Relaxed structures from a DFT study of one F atom on free-standing monolayer 1H-WS2 with one S vacancy in the upper face

They can include metastable forms, forms that only their symmetry keeps from distorting, and reference structures, such as a clean host or a free molecule. Many lattices were held, and may come from another functional. Learned potentials proposed many of the starting structures, and made any amorphous part.

A sheet (1 F, 53 S and 27 W atoms, net moment 1 μB), relaxed in r2SCAN+rVV10:
81
Lattice="14.2861 8.2481 0 -14.2861 8.2481 0 0 0 17" pbc="T T F"
S -14.263 8.256 6.045
S -1.576 2.733 6.145
S 1.623 2.736 6.142
S -11.095 8.27 6.141
S 11.135 8.271 6.135
S -1.541 13.752 6.147
S 1.585 13.751 6.147
S -4.743 2.753 6.199
S -9.5 5.501 6.183
S -6.326 5.502 6.204
S -3.156 5.497 6.198
S 0.022 5.506 6.181
S 3.198 5.499 6.195
S 6.368 5.505 6.2
S -7.916 8.255 6.196
S -4.739 8.253 6.207
S -1.567 8.254 6.202
S 1.609 8.254 6.202
S 4.781 8.253 6.208
S 7.958 8.255 6.198
S -9.499 11.003 6.19
S -6.329 11 6.199
S -3.146 11.006 6.198
S 0.022 11.001 6.196
S 3.19 11.004 6.198
S 6.371 11 6.205
S -4.746 13.75 6.18
W -1.497 0.873 7.652
W 0.027 3.638 7.706
W -3.144 3.65 7.746
W 3.188 3.651 7.742
W -11.118 6.437 7.708
W -12.737 9.126 7.653
W -9.522 9.169 7.742
W -1.552 11.94 7.747
W 1.597 11.938 7.746
W -3.129 14.686 7.708
W 0.024 14.756 7.658
W -6.325 3.668 7.764
W -7.924 6.422 7.754
W -4.738 6.415 7.764
W -1.564 6.41 7.753
W 1.607 6.411 7.752
W 4.779 6.415 7.762
W 7.964 6.422 7.753
W -6.333 9.169 7.762
W -3.15 9.175 7.763
W 0.021 9.172 7.76
W 3.192 9.174 7.764
W 6.371 9.168 7.765
W 9.56 9.163 7.753
W -7.918 11.917 7.757
W -4.737 11.924 7.751
W 4.776 11.924 7.755
S 11.211 8.242 9.219
S -4.724 2.749 9.318
S -1.516 2.676 9.257
S 1.563 2.668 9.259
S -9.538 5.524 9.295
S -6.335 5.506 9.32
S -3.141 5.483 9.314
S 0.022 5.463 9.293
S 3.184 5.481 9.312
S 6.376 5.502 9.317
S -1.564 8.246 9.318
S 1.605 8.246 9.318
S 7.97 8.25 9.317
S -11.183 8.251 9.262
S -7.938 8.254 9.313
S -4.74 8.254 9.322
S 4.779 8.251 9.323
S -9.516 10.993 9.309
S -6.326 11.007 9.316
S -3.142 11.025 9.314
S 0.022 11.02 9.314
S 3.183 11.023 9.315
S 6.365 11.006 9.321
S -4.711 13.766 9.294
S -1.514 13.84 9.266
S 1.561 13.84 9.262
F 10.725 7.916 10.955

A sheet (1 F, 53 S and 27 W atoms, net moment 1 μB), relaxed in r2SCAN+rVV10:
81
Lattice="14.2861 8.2481 0 -14.2861 8.2481 0 0 0 17" pbc="T T F"
F 0.023 0.019 6.197
S -1.624 2.808 7.586
S 1.607 2.753 7.622
S -11.1 8.264 7.622
S 11.071 8.25 7.605
S -1.607 13.711 7.604
S 1.621 13.686 7.585
S -4.775 2.759 7.664
S 4.764 2.751 7.683
S -9.511 5.491 7.655
S -6.351 5.505 7.672
S -3.19 5.522 7.664
S 0 5.515 7.655
S 3.181 5.496 7.675
S 6.348 5.494 7.682
S 9.519 5.496 7.665
S 1.592 8.244 7.672
S 4.765 8.238 7.683
S 7.925 8.246 7.667
S -7.937 8.255 7.675
S -4.771 8.256 7.683
S -1.593 8.254 7.671
S -6.355 10.999 7.683
S -3.184 10.989 7.668
S 0.001 10.982 7.663
S 3.187 10.973 7.663
S 6.351 10.991 7.671
S 14.264 8.236 7.855
W -1.63 1 9.107
W 0.05 14.583 9.105
W 1.588 0.918 9.154
W -6.353 3.67 9.229
W -3.173 3.683 9.212
W -0.012 3.651 9.181
W 3.161 3.66 9.23
W 6.347 3.665 9.245
W -7.941 6.419 9.228
W -4.769 6.421 9.238
W -1.594 6.418 9.223
W 1.588 6.411 9.228
W 4.762 6.407 9.244
W 7.94 6.418 9.232
W 11.136 6.429 9.187
W -9.537 9.156 9.23
W -6.357 9.168 9.244
W -3.176 9.169 9.238
W 0.001 9.16 9.229
W 3.176 9.157 9.237
W 6.352 9.162 9.238
W 9.525 9.163 9.21
W -4.758 11.916 9.233
W -1.589 11.916 9.21
W 1.602 11.907 9.211
W 4.761 11.907 9.223
W 3.155 14.662 9.181
S 11.182 8.268 10.733
S -1.535 13.798 10.733
S -4.753 2.748 10.775
S -1.563 2.726 10.755
S 1.534 2.697 10.755
S 4.745 2.74 10.794
S -6.358 5.5 10.794
S -3.174 5.498 10.788
S -0.005 5.473 10.764
S 3.162 5.486 10.797
S 6.357 5.499 10.803
S 9.558 5.519 10.771
S -11.185 8.229 10.755
S -7.955 8.244 10.797
S -1.585 8.245 10.792
S 1.584 8.241 10.793
S 4.764 8.244 10.801
S -4.765 8.253 10.801
S 7.954 8.251 10.791
S -6.346 11.004 10.802
S -3.164 11.012 10.791
S 0.003 11.006 10.774
S 3.174 10.999 10.788
S 6.348 11.002 10.792
S 1.578 13.78 10.754
S 4.736 13.756 10.764

A sheet (1 F, 53 S and 27 W atoms, net moment 1 μB), relaxed in r2SCAN+rVV10:
81
Lattice="14.2861 8.2481 0 -14.2861 8.2481 0 0 0 17" pbc="T T F"
F -1.611 14.392 6.037
S 0.001 0.005 7.682
S -1.601 2.727 7.784
S 1.598 2.725 7.785
S -6.35 5.493 7.842
S -3.178 5.488 7.838
S -0.001 5.493 7.824
S 3.176 5.486 7.837
S 6.347 5.492 7.839
S -7.942 8.246 7.836
S -4.765 8.239 7.848
S -1.59 8.239 7.843
S 1.589 8.238 7.841
S 4.762 8.241 7.847
S 7.94 8.247 7.835
S -11.125 8.261 7.783
S 11.115 8.272 7.782
S -9.524 10.991 7.833
S -6.351 10.988 7.84
S -3.173 10.986 7.836
S 0.001 10.981 7.833
S 3.17 10.989 7.835
S 6.349 10.989 7.841
S 9.52 10.995 7.833
S -4.766 13.738 7.816
S 1.566 13.736 7.777
S 4.764 13.738 7.82
S -1.565 13.765 7.812
W -0.002 3.624 9.35
W 11.143 6.432 9.34
W -12.772 9.12 9.295
W 12.767 9.12 9.293
W -0.004 14.745 9.287
W 3.143 14.672 9.343
W -3.166 3.641 9.385
W 3.163 3.639 9.385
W -7.948 6.412 9.392
W -4.761 6.403 9.404
W -1.587 6.398 9.395
W 1.585 6.397 9.394
W 4.759 6.403 9.403
W 7.946 6.411 9.389
W -9.548 9.158 9.383
W -6.357 9.158 9.403
W -3.175 9.159 9.404
W 0.001 9.155 9.4
W 3.172 9.161 9.402
W 6.355 9.158 9.402
W 9.545 9.163 9.385
W -7.94 11.906 9.397
W -4.754 11.914 9.389
W -1.576 11.919 9.389
W 1.574 11.924 9.379
W 4.754 11.913 9.391
W 7.937 11.907 9.399
S -1.541 2.657 10.902
S 1.537 2.658 10.903
S -0.001 5.449 10.936
S -11.213 8.238 10.9
S 11.21 8.242 10.901
S -4.725 13.762 10.928
S -1.539 13.829 10.906
S 1.536 13.824 10.895
S 4.723 13.761 10.931
S -6.36 5.493 10.958
S -3.165 5.47 10.955
S 3.164 5.469 10.954
S 6.358 5.493 10.955
S -7.964 8.243 10.953
S -4.765 8.241 10.963
S -1.586 8.234 10.959
S 1.585 8.233 10.958
S 4.762 8.241 10.962
S 7.962 8.241 10.952
S -9.539 10.981 10.951
S -6.345 10.998 10.955
S -3.164 11.011 10.955
S 0.001 11.005 10.952
S 3.159 11.012 10.951
S 6.343 10.996 10.957
S 9.537 10.984 10.953

A sheet (1 F, 53 S and 27 W atoms, net moment 1 μB), relaxed in r2SCAN+rVV10:
81
Lattice="14.2861 8.2481 0 -14.2861 8.2481 0 0 0 17" pbc="T T F"
F -2.233 2.4 6.056
S -14.275 8.251 7.655
S -1.616 2.723 7.789
S 1.616 2.735 7.762
S -4.771 2.753 7.808
S -9.515 5.503 7.801
S -6.343 5.503 7.819
S -3.17 5.503 7.808
S 0.013 5.508 7.802
S 3.186 5.498 7.818
S 6.355 5.504 7.822
S 9.528 5.501 7.802
S -11.112 8.274 7.762
S -7.932 8.256 7.815
S -4.755 8.254 7.825
S -1.581 8.254 7.819
S 1.597 8.254 7.821
S 4.769 8.252 7.828
S 7.944 8.255 7.815
S 11.12 8.262 7.757
S -9.51 11.003 7.813
S -6.341 11.001 7.822
S -3.162 11.004 7.815
S 0.007 11 7.811
S 3.177 11.003 7.816
S 6.353 10.999 7.821
S -1.56 13.752 7.761
S 1.574 13.751 7.761
W -1.514 0.882 9.259
W 1.524 0.88 9.271
W 0.015 3.633 9.33
W -11.134 6.438 9.325
W 11.147 6.436 9.327
W 0.009 14.752 9.269
W -3.163 3.647 9.353
W 3.177 3.65 9.365
W -6.345 3.667 9.378
W 6.356 3.669 9.38
W -7.938 6.423 9.372
W -4.752 6.415 9.378
W -1.577 6.408 9.367
W 1.596 6.413 9.373
W 4.767 6.415 9.385
W 7.952 6.422 9.373
W -9.537 9.17 9.363
W -6.347 9.169 9.382
W -3.164 9.174 9.381
W 0.007 9.172 9.377
W 3.179 9.174 9.384
W 6.361 9.169 9.383
W 9.551 9.169 9.36
W -4.747 11.924 9.373
W -1.568 11.938 9.362
W 1.582 11.938 9.362
W 4.76 11.926 9.373
S -4.741 2.743 10.928
S -1.534 2.667 10.882
S 1.547 2.667 10.883
S -9.554 5.526 10.913
S -6.348 5.504 10.935
S -3.155 5.48 10.926
S 0.008 5.459 10.912
S 3.171 5.48 10.934
S 6.364 5.504 10.939
S 9.567 5.524 10.914
S -1.577 8.243 10.934
S 1.591 8.247 10.938
S -11.203 8.253 10.878
S -7.953 8.253 10.933
S -4.754 8.251 10.939
S 4.769 8.253 10.944
S 7.969 8.254 10.932
S 11.217 8.255 10.876
S -9.529 10.992 10.932
S -6.337 11.007 10.938
S -3.153 11.023 10.932
S 0.007 11.02 10.93
S 3.167 11.025 10.933
S 6.35 11.007 10.937
S -1.528 13.84 10.878
S 1.545 13.84 10.877

A sheet (1 F, 53 S and 27 W atoms, net moment 1 μB), relaxed in r2SCAN+rVV10:
81
Lattice="14.2861 8.2481 0 -14.2861 8.2481 0 0 0 17" pbc="T T F"
F -0.001 0.846 6.035
S -0.001 0.047 7.746
S -4.767 2.766 7.835
S -1.612 2.761 7.782
S 1.609 2.76 7.781
S 4.765 2.766 7.834
S -9.525 5.508 7.823
S -6.35 5.511 7.843
S -3.18 5.51 7.84
S -0.001 5.513 7.826
S 3.178 5.51 7.839
S 6.348 5.511 7.842
S 9.524 5.509 7.822
S -11.115 8.28 7.775
S -7.938 8.262 7.835
S -4.764 8.259 7.85
S -1.59 8.257 7.845
S 1.587 8.258 7.845
S 4.761 8.259 7.85
S 7.937 8.263 7.835
S 11.113 8.28 7.776
S -6.349 11.008 7.842
S -3.172 11.004 7.838
S -0.001 10.999 7.838
S 3.17 11.004 7.838
S 6.348 11.008 7.842
S -1.567 13.744 7.785
S 1.565 13.744 7.785
W -1.535 0.909 9.286
W 1.532 0.909 9.285
W -0.001 3.643 9.349
W -11.146 6.444 9.345
W 11.144 6.444 9.345
W -0.001 14.726 9.304
W -6.351 3.677 9.401
W -3.169 3.666 9.389
W 3.166 3.665 9.388
W 6.349 3.677 9.4
W -7.948 6.43 9.393
W -4.763 6.422 9.407
W -1.588 6.417 9.397
W 1.586 6.417 9.397
W 4.761 6.423 9.406
W 7.946 6.43 9.392
W -9.544 9.176 9.381
W -6.356 9.176 9.404
W -3.174 9.178 9.406
W -0.001 9.174 9.404
W 3.171 9.178 9.407
W 6.354 9.176 9.404
W 9.542 9.176 9.382
W -4.754 11.929 9.393
W -1.58 11.935 9.388
W 1.578 11.935 9.389
W 4.752 11.929 9.394
S -1.543 2.683 10.904
S 1.541 2.683 10.903
S -9.565 5.531 10.932
S -0.001 5.467 10.936
S 9.563 5.532 10.931
S -11.207 8.261 10.897
S 11.205 8.261 10.897
S -1.544 13.833 10.905
S 1.542 13.834 10.905
S -4.752 2.751 10.952
S 4.75 2.751 10.951
S -6.361 5.511 10.96
S -3.167 5.493 10.96
S 3.166 5.493 10.958
S 6.359 5.511 10.959
S -7.963 8.26 10.953
S -4.766 8.26 10.965
S -1.587 8.251 10.963
S 1.584 8.251 10.962
S 4.764 8.259 10.965
S 7.961 8.26 10.953
S -6.345 11.015 10.959
S -3.166 11.026 10.957
S -0.001 11.021 10.955
S 3.163 11.025 10.957
S 6.343 11.014 10.959

A sheet (1 F, 53 S and 27 W atoms, net moment 1 μB), relaxed in r2SCAN+rVV10:
81
Lattice="14.2861 8.2481 0 -14.2861 8.2481 0 0 0 17" pbc="T T F"
S -1.63 13.702 6.888
S 1.629 13.7 6.888
S -1.603 2.738 6.971
S 1.601 2.737 6.972
S -9.523 5.501 6.976
S -6.357 5.495 6.99
S -3.185 5.494 6.983
S -0.001 5.492 6.974
S 3.182 5.493 6.985
S 6.354 5.495 6.991
S 9.521 5.501 6.976
S -4.777 8.241 6.986
S -1.596 8.236 6.972
S 1.594 8.235 6.972
S 4.775 8.24 6.987
S 7.951 8.25 6.994
S -11.133 8.279 6.977
S -7.953 8.25 6.994
S 11.13 8.279 6.977
S -9.525 10.994 6.995
S -6.358 10.992 6.986
S -3.193 10.976 6.961
S -0.001 10.973 6.951
S 3.192 10.975 6.961
S 6.356 10.991 6.986
S 9.522 10.994 6.993
S -0.001 16.488 6.974
W 0 14.573 8.375
W -1.566 0.93 8.529
W 1.562 0.928 8.53
W -3.175 3.666 8.547
W -0.002 3.653 8.527
W 3.172 3.665 8.548
W -7.947 6.414 8.547
W -4.769 6.411 8.548
W -1.591 6.408 8.536
W 1.588 6.408 8.537
W 4.768 6.411 8.549
W 7.945 6.414 8.547
W -6.36 9.163 8.55
W -3.18 9.158 8.536
W -0.001 9.154 8.523
W 3.177 9.158 8.536
W -4.758 11.909 8.533
W -1.596 11.903 8.5
W 1.594 11.903 8.5
W 4.757 11.909 8.533
W -3.149 14.67 8.511
W 3.148 14.669 8.511
W -9.545 9.162 8.556
W 6.358 9.162 8.55
W 9.543 9.163 8.556
W -7.936 11.912 8.552
W 7.934 11.912 8.551
F -0.002 0.335 9.873
S -1.537 13.777 10.035
S 1.536 13.776 10.036
S -4.759 2.749 10.111
S -1.581 2.744 10.096
S 1.578 2.743 10.095
S 4.756 2.748 10.112
S -6.359 5.498 10.11
S -3.175 5.499 10.104
S -0.001 5.486 10.092
S 3.172 5.498 10.104
S 6.357 5.498 10.11
S -11.168 8.236 10.094
S -7.953 8.245 10.11
S -4.765 8.248 10.104
S -1.586 8.245 10.092
S 1.583 8.245 10.092
S 4.763 8.247 10.105
S 7.951 8.245 10.11
S 11.166 8.236 10.094
S -6.342 10.999 10.106
S -3.164 11 10.087
S -0.001 11 10.064
S 3.163 11 10.087
S 6.341 10.999 10.106
S -4.731 13.751 10.085
S 4.73 13.751 10.085
